Simulation summary

a-SiO2 slab with 4.1 surface OH per nm², reaction O-[C2H6ClSi]* + Hf(NMe2)4 → O-Hf(NMe2)3* + [C2H6ClSi]NMe2 (Hf(NMe2)4 = tetrakis(dimethylamido)hafnium) at a full inhibitor layer of dichlorodimethylsilane (bound by SiMe2Cl2 + H* → SiC2H6Cl* + HCl; 2.8 per nm²), less one molecule per cell,, 10 Pa gas pressure, 1.45 nm² cell by transition-state theory on optB88-vdW//r2SCAN+rVV10 (remark: not checked against measurements; from a constrained structure, not a true saddle; one patch of a glass that a learned potential made; the slab has a lower form; the true top may be higher; with estimated vibrations) → log10(k/s⁻¹) from the adsorbed state at 250 °C 0.9
amorphous InGaZnO4, O atom (of a hydroxyl; neighbours Ga at 1.89 Å (which has 4 O), Zn at 2.03 Å (4 O); H at 0.984 Å; 0.98 Å from the defect) at interstitial H (charge +1; as a hydroxyl; nearest metals Ga at 2.3 Å, Ga at 2.4 Å, Zn at 2.6 Å, Zn at 2.6 Å and Ga at 2.9 Å) by r²SCAN (remark: not checked against measurements; a learned potential made the glass; without the cell's charged background, about 0.2 eV higher per unit of positive charge; with the core hole its sign may differ) → initial-state oxygen 1s core-electron binding energy minus its mean value in the film without defects 0.79 eV, change in the atom's initial-state O 1s binding energy on introducing the defect 0.94 eV